When Ta4SiTe4 (space group P4/mcc) is calculated with r2SCAN+rVV10, the formation enthalpy is -0.6 eV atom⁻¹.